First-principles data

Compound, Space group, System, lab value, Method, Remark, Result
GaAl4P2As3, "I-4m2, No. 119", +1.5% axial strain in the [110] direction, -, LAK, -, computed band gap 2.11 eV
Si5C, "Imm2, No. 44", -, -, hybrid DFT (HSE06), -, volume 16.3 Å³/atom
HfAuAl, "P-6m2, No. 187", -, -, GAM, without LO-TO splitting, highest zone-center phonon frequency 336 cm-1
YScCTe, P63mc, -, -, PET-MAD-S 1.6 (machine-learned potential), -, shear modulus (Hill average) 68.63 GPa; Young's modulus (Hill average) 163.7 GPa; elastic constant C11 170.4 GPa; elastic constant C12 44.67 GPa; elastic constant C13 46.03 GPa; elastic constant C33 185.7 GPa
Ca4MgTe5, "Immm, No. 71", "(001) biaxial strain, ε∥ = +2%, ε⊥ = 0", -, mBJ, -, computed smallest direct gap 2.478 eV
Ni2Cu3Al3, "P-62m, No. 189", -, -, DFT (PBEsol), -, formation energy -0.36 eV/atom
Mg2LaZnHg, "Cmcm, No. 63", -, -, vdW-DF3-opt2, -, volume 23.8 Å³/atom
TiTa2WN4, "P3m1, No. 156", -, -, SCAN+rVV10, -, volume 10.3 Å³/atom
Ca6S5Se, C2/m, -2% uniaxial strain along [100], -, GW (G0W0 from PBEsol), -, computed band gap 3.80 eV
MgZn4S4Te, P1, -, -, DFT (r2SCAN), -, static dielectric constant 8.7
NaAg3ZrSe4, P-43m, "+2% biaxial strain in the (111) plane, other dimensions held", -, DFT (r2SCAN), -, static dielectric constant 7.2
body-centered cubic molybdenum, -, +0.8% (111) biaxial strain, "unstrained Mo (Im-3m): resistivity 5 μΩ cm (bulk), resistivity 5.17 μΩ cm (273 K); unstrained Mo (bcc, Im-3m): electron–phonon coupling constant 0.41", DFT (r2SCAN), -, resistivity from phonons at 300 K (in the basal plane) 5.584 μΩ cm; resistivity from phonons at 300 K (along c) 5.565 μΩ cm; electron-phonon coupling constant λ 0.425; electrons' mean free path at 300 K 12.98 nm
Fe2Co, "Fd-3m, No. 227", -, -, optB86b-vdW, -, net magnetic moment 1.78 μB/atom
CaTi2Cu3, "P4/mmm, No. 123", fixed CaTi2Ir3 cell, -, DFT-LDA, -, density of states within about 0.2 eV of the Fermi level 1.141 states/eV per atom; spin polarisation near the Fermi level 0.23 %; largest spin moment on one atom 0.222 μB
Zr2MoAu, "Fm-3m, No. 225", -, -, DFT (r2SCAN), -, formation energy -0.27 eV/atom
La4Al4SeS, "C2/m, No. 12", -, -, SevenNet-l3i5 (machine-learned potential), without LO-TO splitting, highest zone-center phonon frequency 373 cm-1